Crystal; Symmetry; Case; Method; Remark; Result
orthorhombic CdSn5Se6; Cmm2; uniaxial strain ∥ [010]: -0.5%; rVV10; -; "density of states N(E) averaged over approximately EF ± 0.4 eV 0.179 states/eV per atom; energy difference ΔE with respect to the unstrained lattice 0.118 meV/atom; longitudinal stress in uniaxial tension (+) or compression (−) -0.231 GPa"
orthorhombic B4N3Sb; Amm2; -; DFT (r2SCAN); -; density of states N(E) averaged over approximately EF ± 0.4 eV 0.103 states/eV per atom
orthorhombic MoReS3Se; Pmm2; under biaxial strain of -1.6% in the (010) plane; optB88-vdW; -; density of states N(E) averaged over approximately EF ± 0.4 eV 0.406 states/eV per atom
trigonal NbGeC2; P3m1; lattice fixed to that of NbSiC2; DFT-LDA; -; density of states N(E) averaged over approximately EF ± 0.4 eV 0.220 states/eV per atom
monoclinic ordered ZrS1.25Se0.75; Pm; lattice fixed to that of Pt4S5Se3; DFT (r2SCAN); -; density of states N(E) averaged over approximately EF ± 0.4 eV 0.216 states/eV per atom
orthorhombic Ca3Ga8; Immm; under biaxial strain of +2% in the (001) plane; DFT (r2SCAN); -; "density of states N(E) averaged over approximately EF ± 0.4 eV 0.319 states/eV per atom; energy difference ΔE with respect to the unstrained lattice 5.853 meV/atom; average in-plane stress (σxx + σyy)/2 (tensile > 0) 2.003 GPa"
monoclinic W3MoS2Te6; Pm; under biaxial strain of +1% in the (001) plane; PBE+D3(BJ); -; "density of states N(E) averaged over approximately EF ± 0.4 eV 0.320 states/eV per atom; energy difference ΔE with respect to the unstrained lattice 2.214 meV/atom; average in-plane stress (σxx + σyy)/2 (tensile > 0) 1.585 GPa"
monoclinic TiTaSi4; P21/m; under biaxial strain of +1% in the (001) plane; WC; -; density of states N(E) averaged over approximately EF ± 0.4 eV 0.407 states/eV per atom
Fe9Co5Ni2; P4/mmm; -2.4% uniaxial strain along [100]; DFT (PBEsol); -; "density of states N(E) averaged over approximately EF ± 0.4 eV 0.945 states/eV per atom; spin polarization near the Fermi level -60.01 %; maximum local spin moment 2.670 μB; energy difference ΔE with respect to the unstrained lattice 2.454 meV/atom; longitudinal stress in uniaxial tension (+) or compression (−) -2.580 GPa"
cubic Ni2Zn3Si; Fd-3m; -; RPBE; doubtful; density of states N(E) averaged over approximately EF ± 0.4 eV 0.318 states/eV per atom
orthorhombic Sn; Imma; -; DFT-LDA; -; density of states N(E) averaged over approximately EF ± 0.4 eV 0.473 states/eV per atom
orthorhombic AlPN2; Amm2; -; PBE+D4; doubtful; density of states N(E) averaged over approximately EF ± 0.4 eV 0.203 states/eV per atom